Formula & Space group & Case & Theory & Remark & Result \\
\hline
orthorhombic HfIn & Pnma & (010)-oriented surface, 6.1 Å film & DFT (PBE) & - & WF 4.31 eV \\
orthorhombic InGaPAs & I212121 & neutral P on the Ga site, 32-atom cell, from the pure elements & MS2 & doubtful: it includes the strain energy of another functional's geometry & formation energy 2.59 eV \\
CoCu & P-6m2 & (11-20) surface, 8.6 Å film & DFT (PBEsol) & - & WF 4.58 eV \\
trigonal ordered Mg0.5Zn0.5O & P3m1 & Li incorporated on the Mg sublattice, 1 in 9 & DFT (PBE) & doubtful: the moment doesn't fit the electron count, so bands are partly filled on this k-mesh & net spin magnetisation per cell 0.657 μB; largest atomic spin magnetic moment 0.074 μB \\